{"formula": "K2O4SrZn2", "sg": "No. 12", "xc": "r2SCAN", "largest phonon frequency in the Brillouin zone [cm⁻¹]": 619, "maximum ωLO(Γ) [cm⁻¹]": 619, "phonon band centre [cm⁻¹]": 241, "Debye temperature ΘD based on the mean phonon frequency ⟨ω⟩ [K]": 463, "largest phonon DOS gap [cm⁻¹]": 77, "phonon zero-point energy EZP [meV atom⁻¹]": 44.9}
{"formula": "AgCu2NbSe4", "sg": "No. 111", "xc": "r²SCAN+rVV10", "largest phonon frequency in the Brillouin zone [cm⁻¹]": 313, "maximum ωLO(Γ) [cm⁻¹]": 313, "phonon band centre [cm⁻¹]": 156, "Debye temperature ΘD based on the mean phonon frequency ⟨ω⟩ [K]": 299, "largest phonon DOS gap [cm⁻¹]": 55, "phonon zero-point energy EZP [meV atom⁻¹]": 28.9}
{"formula": "MgO8Zn7", "sg": "No. 156", "xc": "r2SCAN", "largest phonon frequency in the Brillouin zone [cm⁻¹]": 606, "maximum ωLO(Γ) [cm⁻¹]": 604, "phonon band centre [cm⁻¹]": 329, "Debye temperature ΘD based on the mean phonon frequency ⟨ω⟩ [K]": 631, "largest phonon DOS gap [cm⁻¹]": 56, "phonon zero-point energy EZP [meV atom⁻¹]": 61.2}
{"formula": "AlMgS4Y", "sg": "No. 74", "xc": "r2SCAN", "largest phonon frequency in the Brillouin zone [cm⁻¹]": 457, "maximum ωLO(Γ) [cm⁻¹]": 457, "phonon band centre [cm⁻¹]": 231, "Debye temperature ΘD based on the mean phonon frequency ⟨ω⟩ [K]": 443, "largest phonon DOS gap [cm⁻¹]": 33, "phonon zero-point energy EZP [meV atom⁻¹]": 43.0}